First-principles data

We ran HSE06 on hexagonal perovskite Ba5O15Ta4 (+1% (0001) biaxial strain) and found that its calculated E_g (direct) is 4.489 eV. When rhombohedral GeLiP (R3m) is calculated with OFR2, the hole effective mass m_h* harmonically averaged over directions is 0.472 m_e. When rhombohedral ordered In0.2Al0.8As0.4P0.6 (R3m) is calculated with optB86b-vdW, the V/N is 22.7 Å3/atom. We ran r²SCAN on hexagonal Ag4AuZr (P6/mmm) and found that its calculated VBM–CBM gap is 0.00 eV. We ran GGA-PBEsol on GeSn6C (P3m1) (+2.4% biaxial strain in the (0001) plane) and found that its DOS near E_F (about ±0.2 eV) is 0.355 states/eV per atom, its strain-induced change in total energy is 9.310 meV atom⁻¹ and its ⟨σ_∥⟩ (tension positive) is 2.044 GPa. When Ti3Zn2In (P4/mmm) is calculated with HSEsol, the lowest optical phonon frequency at Γ (imaginary shown as negative) is 87.66 1/cm. We ran r²SCAN on tetragonal AlAsBiP (P-4m2) (at the lattice parameters of TlAlPAs) and found that its DOS near E_F (about ±0.2 eV) is 0.155 states/eV per atom. When cubic AlNiRuZr (F-43m) is calculated with PET-OMat-S (machine-learned potential), the longitudinal acoustic velocity (polycrystalline average) is 5.388 km/s, the transverse wave speed c_T in a polycrystalline solid is 2.326 km/s and the θ_D from the mean sound velocity is 316.9 K. We ran GFN1-xTB (tight binding) on hexagonal SeZr2 (P63/mmc) (under biaxial strain of +1.5% in the (11-20) plane, other dimensions fixed) (remark: doubtful: it relaxed to a cell whose proportions differ from the given one's by over 8%) and found that its calculated VBM–CBM gap is 0.00 eV. When trigonal Cd3S5SeZn3 (P3m1) is calculated with r²SCAN (remark: without LO-TO splitting), the highest phonon wavenumber at q = 0 (without LO–TO splitting) is 337 1/cm. When cubic Ag2LiSi (Fm-3m) is calculated with WC, the heat of formation is -0.18 eV/atom. We ran HISS on cubic CaZrO3 (Pm-3m) (remark: without LO-TO splitting) and found that its highest phonon wavenumber at q = 0 (without LO–TO splitting) is 630 1/cm.